Crystal	Symmetry	Functional	Remark	Result
La4CuAl3	P4/mmm, tetragonal	r²SCAN	metallic, and in good metals electrons carry most of the heat	bulk over shear modulus 1.91; longitudinal sound speed 4.00 km/s; transverse sound speed 2.22 km/s; mean sound speed 2.47 km/s; Debye temperature 246 K; minimum lattice thermal conductivity 0.52 W/(m K)
BaHI3O9	P21/c	r²SCAN	-	r2SCAN gap without the coupling 3.88 eV
Hf4MoC3N2	R-3m	r²SCAN	-	reflectance (450 nm) 33 %; reflectance (550 nm) 37 %; reflectance (633 nm) 59 %; reflectance (650 nm) 61 %
ZrPdPtAu	I-4m2, tetragonal	r²SCAN	-	colour CIELAB (L*) 77; colour CIELAB (a*) 3; colour CIELAB (b*) -2; colour CIELAB (C*) 4
LiCe2NiS5	Cmc2_1, orthorhombic	r²SCAN	-	states at the Fermi level per eV per atom of its element (Ce 5d) 0.044; states at the Fermi level per eV per atom of its element (Ce 4f) 2.85; states at the Fermi level per eV per atom of its element (Ni 3d) 0.37; states at the Fermi level per eV per atom of its element (S 3p) 0.13
FeRh2Ir	I-4m2, tetragonal	r²SCAN	-	resistivity times mean free path along worst axis 17.1 ×10⁻¹⁶ Ω m²
Y4PS3	I4/mmm, tetragonal	r²SCAN	-	elastic constant (C11) 235 GPa; elastic constant (C12) 29.2 GPa; elastic constant (C13) 28.9 GPa; elastic constant (C33) 223 GPa; elastic constant (C44) 38.4 GPa; elastic constant (C66) 38.4 GPa
K3SiF7	P4/mbm	r²SCAN	-	bulk over shear modulus 1.97; longitudinal sound speed 4.57 km/s; transverse sound speed 2.51 km/s; mean sound speed 2.80 km/s; Debye temperature 341 K; minimum lattice thermal conductivity 0.89 W/(m K)
Co2Sn3	P6_3/mmc, hexagonal	r²SCAN	-	colour CIELAB (L*) 78; colour CIELAB (a*) 1; colour CIELAB (b*) -1; colour CIELAB (C*) 2
Fr5O6At	C2/m, monoclinic	r²SCAN+rVV10	-	hole mass (at 9° from [101]) 3.5 m_e; hole mass (at 12° from [10−1]) 7.0 m_e; hole mass (along b) 19 m_e
Rb2BiInTe4	I-42m	r²SCAN+rVV10 shifted to the HSE06 gap	-	refractive index at 589 nm (across c) 2.95; refractive index at 589 nm (along c) 3.35
HfTiSi2As2	P4mm, tetragonal	r²SCAN	-	mean interband ε2 from 800 to 2500 nm 17
Ti3FeRh4	C2/m, monoclinic	r²SCAN	-	volume 14 Å³/atom
AlTaO4	Cmmm, orthorhombic	r²SCAN	-	formation energy -3.2 eV/atom
WNiP2	P6_3/mmc, hexagonal	HSE06	-	calculated band gap 0.0 eV
K3Y2PaS6	C2/m, monoclinic	r²SCAN+rVV10	-	sizes of spin moments (with spin-orbit coupling, Pa) 0.95 μB
CaAsO3	Cmcm, orthorhombic	r²SCAN	-	colour CIELAB (L*) 68; colour CIELAB (a*) 0.00; colour CIELAB (b*) 1; colour CIELAB (C*) 1
AcPdAs	P6_3/mmc, hexagonal	r²SCAN	-	formation energy -1.4 eV/atom
BaMg3Ag	P2_1/m, monoclinic	r²SCAN	-	electrons per atom (filled shells, Ba 5p) 6.0; band centre from the Fermi level (filled shells, Ba 5p) -14.04 eV; electrons per atom (filled shells, Ag 4d) 9.9; band centre from the Fermi level (filled shells, Ag 4d) -5.17 eV
Ag2CuInSe4	I-42m, tetragonal	r²SCAN	-	electrons per atom (filled shells, Ag 4d) 9.7; band centre from the Fermi level (filled shells, Ag 4d) -4.28 eV; electrons per atom (filled shells, Cu 3d) 9.6; band centre from the Fermi level (filled shells, Cu 3d) -2.01 eV; electrons per atom (filled shells, In 5s) 1.1; band centre from the Fermi level (filled shells, In 5s) -6.12 eV
Sr2PdZn3Ge4	P-4m2	r²SCAN	metallic, and in good metals electrons carry most of the heat	bulk over shear modulus 2.24; longitudinal sound speed 4.19 km/s; transverse sound speed 2.22 km/s; mean sound speed 2.48 km/s; Debye temperature 271 K; minimum lattice thermal conductivity 0.65 W/(m K)
Rb2AgHg2Cl8	C2/m, monoclinic	r²SCAN+rVV10 shifted to the HSE06 gap	-	refractive index at 589 nm (along b) 0.99; refractive index at 589 nm (at 20° from c) 1.80; refractive index at 589 nm (at 37° from a) 2.19
TaCu3Zn2	P4/mmm	r²SCAN	-	colour CIELAB (L*) 79; colour CIELAB (a*) 16; colour CIELAB (b*) 22; colour CIELAB (C*) 27
TiMoSn4	I4/mcm, tetragonal	r²SCAN	-	elastic constant (C11) 187 GPa; elastic constant (C12) 54.0 GPa; elastic constant (C13) 62.6 GPa; elastic constant (C33) 219 GPa; elastic constant (C44) 56.0 GPa; elastic constant (C66) 74.5 GPa